Calculated properties

RuGe2 in C2/m | r2SCAN meta-GGA | minimum distance from Ru to its nearest neighbors: 2.491 Å | longest Ru–neighbour distance in the first coordination sphere: 3.091 Å